K2NbRuO6 (Fm-3m, No. 225) / MS2 / near-Fermi-level density of states (DOS, window half-width ≈ 0.2 eV): 0.547 states/eV per atom